First-principles data

According to ωB97M-V//ωB97X-D3(BJ), the prereaction complex for gas-phase formation of MoO(OOSi(OSiH3)3)Cl3 and HCl from MoOCl4 and Si(OOH)(OSiH3)3 (singlet; second reactant: a molecular model of a hydroperoxide; surface modeled: silica) (remark: not checked against measurements) has an enthalpy at 298 K relative to the separated reactants of -58.2 kJ/mol. According to PBE0-D3(BJ)//ωB97X-D3(BJ), an intermediate of the gas-phase ligand exchange Mo(CH2CHCH2)Cp(CO)2 + Al(CH3)3 → Mo(CH2CHCH2)(CH3)(CO)2 + Al(CH3)2Cp (singlet, with both the old and the new bonds) (remark: not checked against measurements) has an enthalpy at 298 K relative to the separated reactants of 79.0 kJ/mol. According to PW6B95-D3(BJ)//ωB97X-D3(BJ), the complex between the products GaF2I and HF of the gas-phase GaF3 + HI protolysis (singlet) (remark: not checked against measurements) has an enthalpy at 298 K relative to the separated reactants of -96.0 kJ/mol. At the ωB97M-V//ωB97X-D3(BJ) level, the pre-reactive complex for gas-phase ligand exchange between RhCl(PF3)2 and Si2H6 to form RhH(PF3)2 and SiH3SiH2Cl (singlet) (remark: not checked against measurements) shows an enthalpy at 298 K relative to the separated reactants of -95.4 kJ/mol. At the PBE0-D3(BJ)//ωB97X-D3(BJ) (ωB97X-V for some structures) level, an intermediate species in the vapor-phase ligand exchange of MoOF4 with Al(CH3)3 producing MoO(CH3)F3 and Al(CH3)2F (singlet, with both the old and the new bonds) (remark: not checked against measurements) shows an enthalpy at 298 K relative to the separated reactants of -65.1 kJ/mol. At the PW6B95-D3(BJ)//ωB97X-D3(BJ) level, an intermediate of the gas-phase ligand exchange Rh(CH2CHCHCH2)Cp + AlH3 → RhH(CH2CHCHCH2) + AlH2Cp (singlet, with both the old and the new bonds) (remark: not checked against measurements) shows an enthalpy at 298 K relative to the separated reactants of -77.1 kJ/mol. At the r2SCAN-D4//ωB97X-D3(BJ) level, the reactant complex of the gas-phase ligand exchange Cu(hfac)(vtms) + AlH3 → CuH(vtms) + AlH2(hfac) (singlet; hfac: hexafluoroacetylacetonate, vtms: vinyltrimethylsilane, SiC5H12) (remark: not checked against measurements) shows an enthalpy at 298 K relative to the separated reactants of -63.6 kJ/mol. At the PBE0-D3(BJ)//ωB97X-D3(BJ) level, the product complex of the gas-phase silylation Cu(acac)2 + Si2H6 → Cu(SiH3)(acac) + SiH3OC(CH3)(CHC(CH3)(O)) (doublet; acac: acetylacetonate) (remark: not checked against measurements) shows an enthalpy at 298 K relative to the separated reactants of 29.1 kJ/mol. According to ωB97M-V//ωB97X-D3(BJ), the reactant complex of the gas-phase ligand exchange Ir(acac)(CO)2 + BCl3 → IrCl(CO)2 + BCl2OC(CH3)(CHC(CH3)(O)) (singlet; acac: acetylacetonate) (remark: not checked against measurements) has an enthalpy at 298 K relative to the separated reactants of -22.2 kJ/mol. At the PBE0-D3(BJ)//ωB97X-D3(BJ) level, the reactant complex of the gas-phase reaction HfCpCl3 + Si(NH2)(OSiH3)3 → Hf(NH2)CpCl2 + SiCl(OSiH3)3 (singlet; second reactant: a molecular model of an amino group on oxide; surface modeled: silicon oxynitride) (remark: not checked against measurements) shows an enthalpy at 298 K relative to the separated reactants of -87.1 kJ/mol. According to r2SCAN-D4//ωB97X-D3(BJ), the pre-reactive complex for gas-phase ligand exchange between Al(CH3)2Cl and BH3 to form AlH(CH3)Cl and BH2CH3 (singlet) (remark: not checked against measurements) has an enthalpy at 298 K relative to the separated reactants of -93.1 kJ/mol. At the ωB97M-V//ωB97X-D3(BJ) level, the product complex of the gas-phase protolysis Nb((CH3)3CN)(N(CH3)2)3 + HCOOH → Nb((CH3)3CN)(N(CH3)2)2(HCOO) + HN(CH3)2 (singlet) (remark: not checked against measurements) shows an enthalpy at 298 K relative to the separated reactants of -159.8 kJ/mol. According to PW6B95-D3(BJ)//ωB97X-D3(BJ), an intermediate of the gas-phase ligand exchange Ir(acac)(CO)2 + AlCl3 → IrCl(CO)2 + Al(acac)Cl2 (singlet, with both the old and the new bonds; acac: acetylacetonate) (remark: not checked against measurements) has an enthalpy at 298 K relative to the separated reactants of -135.4 kJ/mol. At the PBE0-D3(BJ)//ωB97X-D3(BJ) level, an intermediate of the gas-phase ligand exchange Mo(N(CH3)2)4 + Al(CH3)2Cl → Mo(N(CH3)2)3Cl + Al(N(CH3)2)(CH3)2 (singlet, with both the old and the new bonds) (remark: not checked against measurements) shows an enthalpy at 298 K relative to the separated reactants of -121.5 kJ/mol. At the PW6B95-D3(BJ)//ωB97X-D3(BJ) level, the product complex of the gas-phase ligand exchange WOCl4 + Zn(C2H5)2 → WO(C2H5)Cl3 + Zn(C2H5)Cl (singlet) (remark: not checked against measurements) shows an enthalpy at 298 K relative to the separated reactants of -134.1 kJ/mol. At the r2SCAN-D4//ωB97X-D3(BJ) level, an intermediate of the gas-phase ligand exchange Ni(CH2CHCH2)Cp + AlH3 → NiH(CH2CHCH2) + AlH2Cp (singlet, with both the old and the new bonds) (remark: not checked against measurements) shows an enthalpy at 298 K relative to the separated reactants of -89.1 kJ/mol. At the ωB97M-V//ωB97X-D3(BJ) level, the reactant complex of the gas-phase ligand exchange Rh(C2H4)2Cp + Al(CH3)3 → Rh(C2H4)2(CH3) + Al(CH3)2Cp (singlet) (remark: not checked against measurements) shows an enthalpy at 298 K relative to the separated reactants of -45.5 kJ/mol. According to r2SCAN-D4//ωB97X-D3(BJ), the pre-reaction complex for the gas-phase abstraction reaction Ga(C2H5)3 + OH → Ga(C2H4)(C2H5)2 + H2O (doublet) (remark: not checked against measurements) has an enthalpy at 298 K relative to the separated reactants of -210.5 kJ/mol. At the r2SCAN-D4//ωB97X-D3(BJ) level, the product complex of the gas-phase protolysis Ir(acac)(CO)2 + HCl → IrCl(CO)2 + Hacac (singlet; Hacac: acetylacetone (enol), acac: acetylacetonate) (remark: not checked against measurements) shows an enthalpy at 298 K relative to the separated reactants of -42.8 kJ/mol. At the r2SCAN-D4//ωB97X-D3(BJ) level, the complex between the products IrCl2I and HCl of the gas-phase IrCl3 + HI protolysis (triplet) (remark: not checked against measurements; strong spin-orbit coupling is left out) shows an enthalpy at 298 K relative to the separated reactants of -95.4 kJ/mol. At the ωB97M-V//ωB97X-D3(BJ) level, the reactant complex for MoCl5 + cyclo[OSiH2OSiH2OSiH2OSiH2] → Mo(OSiH2OSiH2OSiH2OSiH2Cl)Cl4 in the gas phase (doublet; second reactant: a molecular model of a siloxane ring of four Si; surface modeled: silica) (remark: not checked against measurements) shows an enthalpy at 298 K relative to the separated reactants of -36.3 kJ/mol. At the ωB97M-V//ωB97X-D3(BJ) level, an intermediate species in the vapor-phase ligand exchange of Ni(CH2CHCH2)2 with SiH2Cl2 producing Ni(CH2CHCH2)Cl and SiH2ClCH2CHCH2 (singlet, whose only reacting bonds are the old Ni-C and the new Ni-Cl and the new Si-C, off the path) (remark: not checked against measurements) shows an enthalpy at 298 K relative to the separated reactants of 49.7 kJ/mol. According to PW6B95-D3(BJ)//ωB97X-D3(BJ), the reactant complex of the gas-phase oxidative addition Ir(C2H4)(acac) + HCl → IrH(C2H4)(acac)Cl (singlet; acac: acetylacetonate) (remark: not checked against measurements) has an enthalpy at 298 K relative to the separated reactants of -88.8 kJ/mol. At the r2SCAN-D4//ωB97X-D3(BJ) level, the post-reaction complex for the gas-phase ligand metathesis MoCl4 + Al(CH3)3 → Mo(CH3)Cl3 + Al(CH3)2Cl (triplet) (remark: not checked against measurements) shows an enthalpy at 298 K relative to the separated reactants of -139.6 kJ/mol.